DFT results

Compound  Symmetry  Theory  Calculated minimum direct band gap [eV]
Be2KF5  I4_1  HSE06  9.33